DFT (r2SCAN) gives neutral O at an interstitial site in Al2Ta [Pnma, no. 62] (Ta-rich limit, 24-atom supercell) a formation energy of -2.17 eV.
MACE-MPA-0 (machine-learned potential) gives a neutral vacancy on the K sublattice in SnTaK2O6 [Fm-3m, no. 225] (30-atom supercell, referenced to the pure elements) a formation energy of 4.64 eV.
MACE-MPA-0 (machine-learned potential) predicts that a neutral N antisite on the C site in CrTi3CN3 [R3m, no. 160] (32-atom supercell, referenced to the pure elements) has a formation energy of -1.60 eV.
r2SCAN+rVV10 gives a neutral H interstitial in Zr2TiPdNi3As4 [P1] (33-atom cell, from the pure elements) a formation energy of 0.58 eV.
PET-OMat-S (machine-learned potential) gives the neutral Si self-interstitial in Ge3Si2 [Imm2, no. 44] (Ge-rich limit, 30-atom supercell) a formation energy of 3.30 eV.
DFT (PBEsol) gives a neutral N vacancy (site 8 of 8) in Hf3Zr4TiN8 [Cm] (48-atom cell, from the pure elements) a formation energy of 3.39 eV.
hybrid DFT (HSE06) predicts that a neutral Sc-on-Fe antisite in Sc2FeAu [P4/mmm] (32-atom cell, from the pure elements) (remark: doubtful: it includes the strain energy of another functional's geometry) has a formation energy of 1.03 eV.
rVV10 predicts that the neutral Sn self-interstitial in Sn3Hf2S4Se6 [P3m1, no. 156] (45-atom supercell, referenced to the pure elements) has a formation energy of 0.42 eV.
OFR2 predicts that a neutral vacancy on the F sublattice in TcLiF6 [Fm-3m, no. 225] (32-atom supercell, referenced to the pure elements) (remark: doubtful: it includes the strain energy of another functional's geometry) has a formation energy of 3.93 eV.
DFT (r2SCAN) predicts that a neutral vacancy on the Si sublattice (site 1 of 3) in Ti5NbSi6 [Immm, no. 71] (24-atom supercell, referenced to the pure elements) has a formation energy of 1.79 eV.
hybrid DFT (HSE06) predicts that neutral H at an interstitial site in Ga2ZnLa2 [C2/m, no. 12] (30-atom supercell, referenced to the pure elements) (remark: doubtful: it includes the strain energy of another functional's geometry) has a formation energy of -0.96 eV.
DFT (PBEsol) predicts that a neutral vacancy on the Sn sublattice (4-fold site) in Sn3Rh4Ca2Sb [P-4m2, no. 115] (30-atom supercell, referenced to the pure elements) has a formation energy of 1.83 eV.
PBEsol+D3(BJ) gives neutral H at an interstitial site in Zn7CdSeTe7 [Pm, no. 6] (32-atom supercell, referenced to the pure elements) (remark: doubtful: it includes the strain energy of another functional's geometry) a formation energy of 1.73 eV.
DFT (PBEsol) predicts that neutral B at an interstitial site in MoSi [P4/nmm, no. 129] (Mo-rich limit, 32-atom supercell) has a formation energy of 1.05 eV.
r2SCAN-L predicts that a neutral P-on-Fe antisite (11-fold site) in ZrFe6P4 [P-6m2] (33-atom cell, from the pure elements) (remark: doubtful: it includes the strain energy of another functional's geometry) has a formation energy of 2.52 eV.
DFT (PBEsol) gives a neutral Ni vacancy (site 2 of 4) in Ni9Zn2Sb [P4/mmm] (48-atom cell, from the pure elements) a formation energy of 1.45 eV.
hybrid DFT (HSE06) predicts that a neutral In interstitial in InGa6P3Sb4 [Cm] (42-atom cell, from the pure elements) (remark: doubtful: it includes the strain energy of another functional's geometry) has a formation energy of 1.85 eV.
DFT (r2SCAN) gives a neutral Sb vacancy (site 2 of 2) in CsNaMg2Sb2 [P4mm] (24-atom cell, from the pure elements) a formation energy of 3.37 eV.
hybrid DFT (HSE06) predicts that a neutral As vacancy (site 2 of 3) in GaAl5As3Sb3 [Pm] (24-atom cell, from the pure elements) (remark: doubtful: it includes the strain energy of another functional's geometry) has a formation energy of 4.23 eV.
MACE-MPA-0 (machine-learned potential) gives a neutral Ge vacancy in Ta3Ge2 [P4/mbm] (30-atom cell, Ge-rich) a formation energy of 1.75 eV.
DFT (r2SCAN) predicts that a neutral vacancy on the Sr sublattice in PtRh3Sr2 [R-3m, no. 166] (24-atom supercell, referenced to the pure elements) has a formation energy of 3.04 eV.
optB86b-vdW gives a neutral vacancy on the Zn sublattice in Zn2Ag10Ba [P-1, no. 2] (26-atom supercell, referenced to the pure elements) (remark: doubtful: it includes the strain energy of another functional's geometry) a formation energy of 1.01 eV.
DFT (r2SCAN) predicts that a neutral vacancy on the Sr sublattice (next to 12 Pt and 4 Sr) in ZnPt8Sr3 [Cm, no. 8] (36-atom supercell, referenced to the pure elements) has a formation energy of 2.94 eV.
optB88-vdW predicts that a neutral vacancy on the Ru sublattice in Ru2LaGeN [Cmcm, no. 63] (30-atom supercell, referenced to the pure elements) (remark: doubtful: it includes the strain energy of another functional's geometry) has a formation energy of 1.03 eV.